Formula	Space group	Case	Functional	Remark	Formation energy [eV]
Ti4N	Cmmm	neutral N interstitial, 30-atom cell, Ti-rich	r²SCAN+rVV10	-	-0.2
La6IrO12	R-3	neutral vacant oxygen site (next to 4 La), 38-atom host supercell, chemical potentials taken from the elemental phases	r²SCAN+D3(BJ)-ATM	-	2.8
YSc5N6	P4/mmm	neutral vacant nitrogen site (site 3 of 4), 48-atom host supercell, chemical potentials taken from the elemental phases	r2SCAN	doubtful	3.8
Ga7As4Sb3	Cm	neutral vacant gallium site (site 3 of 7), 28-atom host supercell, chemical potentials taken from the elemental phases	LDA	doubtful: it includes the strain energy of another functional's geometry	2.8